orthorhombic Fe3CoB4 (space group Imm2), +0.5% axial strain in the [100] direction
functional: SCAN
DOS within ~0.2 eV of EF: 0.379 states/eV per atom
spin polarisation near the Fermi level: -42.08 %
largest on-site spin moment: 1.996 Bohr magnetons
ΔE vs. the undeformed cell: 0.247 meV/atom
σ (uniaxial, tension positive): 1.835 GPa

tetragonal Ba2ZrPbO6 (space group P4/mmm), +2.4% (001) biaxial strain
functional: PBEsol
remark: without LO-TO splitting
highest-frequency Γ mode without LO–TO splitting: 717 cm-1

tetragonal ThInTe (space group P4/nmm)
functional: PET-OMat-S (machine-learned potential)
second-order elastic constant C44: 31.89 GPa
νH: 0.302
speed of sound (longitudinal, polycrystalline): 3.447 km/s
transverse sound velocity vt of the polycrystalline aggregate: 1.837 km/s
θD^el: 196.4 K

SrCaTi2O6 (space group P4/mmm)
functional: PBE
average volume per atom: 12.0 A^3/atom